formula; space group; case; functional; calculated Eg [eV]; experiment
SnHfSrBaO₆; P4₂/m; -; HSE06@PBE; 5.87; -
PdPt2Co3O6; C2/m; at 4 GPa; DFT (PBEsol); 0.00; -
1T-SnSe2; P-3m1; +2% biaxial strain in the (0001) plane; PBEsol+D3(BJ); 0.00; unstrained SnSe2 (CdI2 type (C6), P-3m1): band gap 1.0 eV (indirect)
willemite-II Si₃N₄; -; ε_[001] = +1.6%, uniaxial; HSE06@PBE; 5.50; unstrained Si3N4 (amorphous): band gap 5.0 eV (approximate value)
SrK₂C₂O₆; R-3m; fixed K₂CaC₂O₆ cell; hybrid DFT (HSE06); 5.99; -
Al₂InPAs₂; I-4m2; pressurized to 2 GPa; GW (G₀W₀@PBEsol); 1.85; -
NiCo₃Si₈; C2/m; +1.5% (100) biaxial strain; DFT (r2SCAN); 0.00; -
W₂Se₃Te; -; two-dimensional (2D) nanosheet, +0.75% in-plane uniaxial strain perpendicular to the shortest lattice vector; WC; 1.37; -
ZrMo3S8; Pmm2; -2.4% biaxial strain in the (010) plane; PBE+D3(BJ); 0.00; -
Y₂Lu₄O₉; R3; -; hybrid DFT (HSE06); 5.83; -
TiHgK₂Te₄; I-42m; -; DFT (PBEsol); 1.09; -
WS₂; P6₃/mmc; +2.4% uniaxial deformation along [11-20], cell otherwise fixed; B3PW91; 1.86; unstrained WS2 (P63/mmc): band gap 1.4 eV (bulk, indirect)